DFT results

Crystal & Case & Method & Density of states within about 0.2 eV of the Fermi level [states/eV per atom] \\
\hline
LiRuGa2 & film with its surfaces parallel to the (110) planes, t ≈ 11 Å, outermost Ga atoms replaced with Si & DFT (PBE) & 0.434 \\